First-principles data

* amorphous InGaZnO4 (cooled at 270 K/ps), H atom (neighbours Ga at 1.71 Å (which has 3 O), Zn at 1.76 Å (3 O); nearest O at 2.60 and 2.73 Å) at an O vacancy holding one H (charge 0; as H on metal; the missing O was bonded to 1 In, 1 Ga and 2 Zn; nearest metals Ga at 1.8 Å, Zn at 2.1 Å, In at 2.4 Å, Zn at 2.6 Å and Ga at 2.6 Å): LAK on r2SCAN geometries (remark: not checked against measurements; a learned potential made the glass; this form is never the stable one in HSE06) A_iso(¹H) 25.9 MHz, principal hyperfine parameter Aii of ¹H (smallest in magnitude) 23.6 MHz, ¹H HFCC (intermediate-magnitude principal component) 24.4 MHz, largest-magnitude principal value of the ¹H hyperfine tensor 29.7 MHz
* Ga-Zn-O in the amorphous phase (Ga:Zn at. ratio 1:1), H that isn't a hydroxyl's at an O vacancy holding one H (charge 0; with one electron trapped on metals): r2SCAN meta-GGA (remark: not checked against measurements; a learned potential made the glass; such forms are almost never the stable ones; some sites may ionize in a larger cell) isotropic ¹H hyperfine coupling (mean over the 5 sites where it's bonded to 2 Zn) 30 MHz
* Ga-Zn-O in the amorphous phase (Ga:Zn at. ratio 1:5), H atom (neighbours Zn at 1.60 Å (which has 3 O), Zn at 1.86 Å (4 O); nearest O at 2.54 and 2.59 Å) at an O vacancy holding one H (charge 0; as H on metal; the missing O was bonded to 4 Zn; nearest metals Zn at 1.9 Å, Zn at 1.9 Å, Zn at 1.9 Å, Zn at 2.7 Å and Zn at 2.9 Å): r2SCAN meta-GGA (remark: not checked against measurements; a learned potential made the glass; it may ionize in a larger cell; this form is never the stable one in HSE06) A_iso(¹H) 88 MHz, principal hyperfine parameter Aii of ¹H (smallest in magnitude) 83.7 MHz, ¹H HFCC (intermediate-magnitude principal component) 84.2 MHz, largest-magnitude principal value of the ¹H hyperfine tensor 96.0 MHz
* In-Zn-O in the amorphous phase (In:Zn at. ratio 5:1), H atom (neighbours Zn at 1.77 Å (which has 3 O), In at 1.95 Å (5 O); nearest O at 2.74 and 2.82 Å; H at 1.74 Å) at an O vacancy holding two H (charge +1; as two H on metals; the missing O was bonded to 4 In and 1 Zn; nearest metals Zn at 1.9 Å, In at 2.4 Å, In at 2.6 Å, In at 2.8 Å and In at 2.8 Å): HSE06 on r2SCAN geometries (remark: a learned potential made the glass; the structure isn't a minimum in HSE06; this form is never the stable one in HSE06) A_iso(¹H) 423 MHz, principal hyperfine parameter Aii of ¹H (smallest in magnitude) 420 MHz, ¹H HFCC (intermediate-magnitude principal component) 422 MHz, largest-magnitude principal value of the ¹H hyperfine tensor 429 MHz
* amorphous In-Ga-Zn oxide (In:Ga:Zn = 3:2:1), H atom (neighbours Zn at 1.67 Å (which has 4 O); nearest O at 2.22 and 2.55 Å) with the most spin in its sphere at interstitial H (charge 0; as H on metal; nearest metals Zn at 1.7 Å, Zn at 2.3 Å, Ga at 2.9 Å, Ga at 3.2 Å and Ga at 3.3 Å): r2SCAN meta-GGA (remark: a learned potential made the glass; the structure isn't a minimum in HSE06; this form is never the stable one in HSE06) A_iso(¹H) 812 MHz, principal hyperfine parameter Aii of ¹H (smallest in magnitude) 809 MHz, ¹H HFCC (intermediate-magnitude principal component) 812 MHz, largest-magnitude principal value of the ¹H hyperfine tensor 815 MHz
* In-Zn-O in the amorphous phase (In:Zn at. ratio 1:1), H atom (neighbours Zn at 1.76 Å (which has 4 O), Zn at 1.83 Å (4 O); nearest O at 2.39 and 2.43 Å) with the most spin in its sphere at interstitial H (charge 0; as H on metal; nearest metals Zn at 1.8 Å, Zn at 1.8 Å, In at 2.9 Å, In at 3.0 Å and Zn at 3.2 Å): HSE06 on r2SCAN geometries (remark: a learned potential made the glass; the structure isn't a minimum in HSE06; this form is never the stable one in HSE06) A_iso(¹H) 863 MHz, principal hyperfine parameter Aii of ¹H (smallest in magnitude) 860 MHz, ¹H HFCC (intermediate-magnitude principal component) 865 MHz, largest-magnitude principal value of the ¹H hyperfine tensor 865 MHz
* amorphous phase of In-Ga-Zn-O with 1:1:2 cation stoichiometry, H atom (neighbours Zn at 1.69 Å (which has 3 O), Zn at 1.75 Å (4 O); nearest O at 2.57 and 2.82 Å) at an O vacancy holding one H (charge 0; as H on metal; the missing O was bonded to 1 In and 2 Zn; nearest metals In at 1.6 Å, Zn at 2.2 Å, Zn at 2.4 Å, Zn at 3.1 Å and Ga at 3.4 Å): LAK on r2SCAN geometries (remark: not checked against measurements; a learned potential made the glass; it may ionize in a larger cell; this form is never the stable one in HSE06) A_iso(¹H) 11.9 MHz, principal hyperfine parameter Aii of ¹H (smallest in magnitude) 11.1 MHz, ¹H HFCC (intermediate-magnitude principal component) 11.6 MHz, largest-magnitude principal value of the ¹H hyperfine tensor 13.0 MHz
* amorphous phase of In-Ga-Zn-O with 1:3:2 cation stoichiometry, H atom (neighbours Zn at 1.75 Å (which has 4 O); nearest O at 2.31 and 2.40 Å) with the most spin in its sphere at interstitial H (charge 0; as H on metal; nearest metals Zn at 1.7 Å, Ga at 2.8 Å, Ga at 2.8 Å, Zn at 3.0 Å and Zn at 3.1 Å): LAK on r2SCAN geometries (remark: a learned potential made the glass; the structure isn't a minimum in HSE06; this form is never the stable one in HSE06) A_iso(¹H) 1030 MHz, principal hyperfine parameter Aii of ¹H (smallest in magnitude) 1028 MHz, ¹H HFCC (intermediate-magnitude principal component) 1028 MHz, largest-magnitude principal value of the ¹H hyperfine tensor 1032 MHz
* In-Zn-O in the amorphous phase (In:Zn at. ratio 1:2), H atom (neighbours Zn at 1.74 Å (which has 3 O), Zn at 1.85 Å (4 O), In at 2.04 Å (4 O); nearest O at 2.58 and 2.65 Å) at an O vacancy holding one H (charge 0; as H on metal; the missing O was bonded to 1 In and 2 Zn; nearest metals Zn at 1.8 Å, Zn at 2.0 Å, In at 2.1 Å, In at 3.2 Å and Zn at 3.3 Å): HSE06 on r2SCAN geometries (remark: not checked against measurements; a learned potential made the glass; it may ionize in a larger cell; this form is never the stable one in HSE06) A_iso(¹H) 13 MHz, principal hyperfine parameter Aii of ¹H (smallest in magnitude) 11.7 MHz, ¹H HFCC (intermediate-magnitude principal component) 12.1 MHz, largest-magnitude principal value of the ¹H hyperfine tensor 15.2 MHz
* Ga2O3 in the amorphous phase, H that isn't a hydroxyl's at an O vacancy holding one H (charge 0; with one electron trapped on metals): HSE06 on r2SCAN geometries (remark: not checked against measurements; a learned potential made the glass; such forms are almost never the stable ones; some sites may ionize in a larger cell) A_iso(¹H) (avg. of 23 sites) 69 MHz, ¹H isotropic hyperfine coupling a_iso (lowest of 23 sites) -40 MHz, maximum isotropic ¹H hyperfine coupling constant over 23 sites 299 MHz, 1σ dispersion in the isotropic part of the ¹H hyperfine tensor over 23 sites 85 MHz, isotropic ¹H hyperfine coupling (mean over the 7 sites where it's bonded to 1 Ga) 106 MHz, isotropic ¹H hyperfine coupling (mean over the 13 sites where it's bonded to 2 Ga) 44 MHz
* amorphous Ga-Zn oxide (Ga:Zn = 2:1), H atom (neighbours Ga at 1.60 Å (which has 3 O), Zn at 1.92 Å (3 O); nearest O at 2.68 and 2.74 Å) at an O vacancy holding two H (charge +1; as two H on metals; the missing O was bonded to 2 Ga and 2 Zn; nearest metals Ga at 2.2 Å, Zn at 2.4 Å, Ga at 2.4 Å, Zn at 2.6 Å and Ga at 3.6 Å): r2SCAN meta-GGA (remark: a learned potential made the glass; this form is never the stable one in HSE06) A_iso(¹H) -0.2 MHz, principal hyperfine parameter Aii of ¹H (smallest in magnitude) -1.3 MHz, ¹H HFCC (intermediate-magnitude principal component) -1.6 MHz, largest-magnitude principal value of the ¹H hyperfine tensor 2.4 MHz
* Ga-Zn-O in the amorphous phase (Ga:Zn at. ratio 1:2), H atom (neighbours Zn at 1.62 Å (which has 4 O), Zn at 1.69 Å (3 O); nearest O at 2.20 and 2.65 Å) at interstitial H (charge 0; as H on metal; nearest metals Zn at 1.6 Å, Zn at 1.7 Å, Ga at 2.6 Å, Zn at 2.7 Å and Zn at 2.9 Å): r2SCAN meta-GGA (remark: a learned potential made the glass; the structure isn't a minimum in HSE06; this form is never the stable one in HSE06) A_iso(¹H) 284 MHz, principal hyperfine parameter Aii of ¹H (smallest in magnitude) 283 MHz, ¹H HFCC (intermediate-magnitude principal component) 284 MHz, largest-magnitude principal value of the ¹H hyperfine tensor 286 MHz
* amorphous phase of In-Ga-Zn-O with 2:1:3 cation stoichiometry, H that isn't a hydroxyl's at interstitial H (charge 0; with a neutral H atom or a hole on O): r2SCAN meta-GGA (remark: a learned potential made the glass; such forms are almost never the stable ones; most sites ionize in HSE06) A_iso(¹H) (avg. of 4 sites) 617 MHz, ¹H isotropic hyperfine coupling a_iso (lowest of 4 sites) 413 MHz, maximum isotropic ¹H hyperfine coupling constant over 4 sites 929 MHz, 1σ dispersion in the isotropic part of the ¹H hyperfine tensor over 4 sites 243 MHz
* amorphous phase of In-Ga-Zn-O with 1:4:1 cation stoichiometry, H atom (neighbours Zn at 1.74 Å (which has 4 O), Zn at 1.76 Å (4 O); nearest O at 2.28 and 2.42 Å) with the most spin in its sphere at interstitial H (charge 0; as H on metal; nearest metals Zn at 1.7 Å, Zn at 1.8 Å, Ga at 2.9 Å, Ga at 3.0 Å and In at 3.1 Å): LAK on r2SCAN geometries (remark: a learned potential made the glass; the structure isn't a minimum in HSE06; this form is never the stable one in HSE06) A_iso(¹H) 757 MHz, principal hyperfine parameter Aii of ¹H (smallest in magnitude) 755 MHz, ¹H HFCC (intermediate-magnitude principal component) 757 MHz, largest-magnitude principal value of the ¹H hyperfine tensor 758 MHz
* In-Ga-O in the amorphous phase (In:Ga at. ratio 1:5), H atom (neighbours Ga at 1.68 Å (which has 4 O), In at 2.00 Å (5 O); nearest O at 2.52 and 2.54 Å; H at 2.20 Å) at an O vacancy holding two H (charge +1; as two H on metals; the missing O was bonded to 1 In and 3 Ga; nearest metals Ga at 2.1 Å, Ga at 2.3 Å, In at 2.3 Å, Ga at 2.9 Å and In at 3.6 Å): r2SCAN meta-GGA (remark: a learned potential made the glass; the structure isn't a minimum in HSE06; this form is never the stable one in HSE06) A_iso(¹H) 74.6 MHz, principal hyperfine parameter Aii of ¹H (smallest in magnitude) 69.6 MHz, ¹H HFCC (intermediate-magnitude principal component) 72.2 MHz, largest-magnitude principal value of the ¹H hyperfine tensor 82.1 MHz
* amorphous phase of In-Ga-Zn-O with 2:1:1 cation stoichiometry, H atom (neighbours Ga at 1.74 Å (which has 4 O), In at 1.89 Å (4 O); nearest O at 2.45 and 2.48 Å; H at 2.11 Å) at an O vacancy holding two H (charge +1; as two H on metals; the missing O was bonded to 1 In, 1 Ga and 2 Zn; nearest metals In at 1.8 Å, Zn at 2.2 Å, Zn at 2.2 Å, Ga at 2.3 Å and Zn at 3.5 Å): HSE06 on r2SCAN geometries (remark: a learned potential made the glass; the structure isn't a minimum in HSE06; this form is never the stable one in HSE06) A_iso(¹H) 443 MHz, principal hyperfine parameter Aii of ¹H (smallest in magnitude) 439 MHz, ¹H HFCC (intermediate-magnitude principal component) 442 MHz, largest-magnitude principal value of the ¹H hyperfine tensor 446 MHz